Simulation summary

When interstitial O in HfO2 (Pca21) (charge -1, spin 1/2, about C1 symmetry, nucleus: Hf with 8 O at 2.06 to 2.49 Å, 2.1 Å from the atom with the most spin) is calculated with DD-PBE0 on HSE06 geometries (remark: this charge is never the stable one; the electron may be partly the host's own; the isotropic part lacks core polarization), the isotropic ¹⁷⁷Hf hyperfine coupling a is -24.4 MHz and the axial ¹⁷⁷Hf hyperfine coupling b (A∥ = a + 2b) is 0.89 MHz.